First-principles data

ZnEt2 adsorbed on hydroxylated α-Al2O3(0001), with 5.1 terminal OH and 5.1 bridging OH per nm², coverage 0.73 per nm², intact by r2SCAN+rVV10 → shortest adsorbate–surface Zn–O distance 2.32 angstrom, largest Zn-C bond length change, adsorbed minus free molecule 0.025 angstrom